{"compound": "tetragonal WSi2", "space_group": "I4/mmm", "system": "copper-on-silicon substitution", "method": "LAK + defect scattering theory", "remark": "not checked against measurements; only the initial slope, as a whole at.% may add far less; may not be converged with the cell's size", "Tr(Δρ_0)/(3c) (c → 0) [μΩ cm per at.%]": 74.5}